Calculated properties

## MgPt2Sn (space group I4/mmm)
optB88-vdW results
density of states within about 0.2 eV of the Fermi level: 0.411 states/eV per atom
mean Fermi velocity: 8.513 10⁵ m/s